DFT results

Nb2WCo5 (space group Imm2), on the lattice of Nb2WMo5
functional: PBEsol
density of states within about 0.2 eV of the Fermi energy: 1.492 states/eV per atom
degree of spin polarisation around E_F: -40.05 %
maximum atom-resolved spin moment: 1.580 Bohr magnetons

Cd2 O3 Sn1 (space group No. 164)
functional: optPBE-vdW
calculated bandgap: 0.0 eV

Ga5Sb3As2 (space group C2)
functional: PBEsol
median energy of optical transitions: 2.716 eV

Ru7Co (space group Fm-3m)
functional: LDA
density of states within about 0.2 eV of the Fermi energy: 1.025 states/eV per atom